Calculated properties

vdW-DF3-opt2 predicts that Cs2In2As2O [C2/m] has a volume of 29.5 Å³/atom.
LDA predicts that gallium-site lead (PbGa) in Cr6GaGe [Pm-3] (1/4 substitution) has a density of states within about 0.4 eV of the Fermi level of 0.754 states/eV per atom.